{"compound": "In3AlN4", "space_group": "Pm", "method": "PBEsol+D3(BJ)", "conduction-band effective mass [m0]": 0.08}
{"compound": "ordered In0.5Ga0.5Se", "space_group": "No. 23", "system": "+1.2% biaxial strain in the (001) plane", "method": "r²SCAN", "distance from gallium to the furthest atom in its first coordination sphere [Å]": 3.471, "lattice strain Δd/d_0 of the (001) planes [%]": -0.901}